DFT results

* Y3ScO6 (space group R-3, rhombohedral): r2SCAN meta-GGA average volume per atom 14 Å³ per atom
* Ba2ULi2S5 (space group C2/m): r2SCAN meta-GGA average volume per atom 25 Å³ per atom
* Lu2NiAl4Si2 (space group I4/mmm, tetragonal): r2SCAN meta-GGA average volume per atom 17 Å³ per atom
* SmSnO (space group P4/nmm, tetragonal): GGA-PBEsol average volume per atom 21 Å³ per atom
* Ba4Al2Ge2AsP (space group Pm, monoclinic): r2SCAN meta-GGA average volume per atom 34 Å³ per atom
* WPt7 (space group Fm-3m, cubic): HSE06 hybrid DFT average volume per atom 15 Å³ per atom
* AuCuIn2 (space group P-6m2, hexagonal): PET-OMat-S (machine-learned potential) average volume per atom 20 Å³ per atom
* CdCoF5 (space group Immm, orthorhombic), spin polarization neglected: HSE06 hybrid DFT average volume per atom 13 Å³ per atom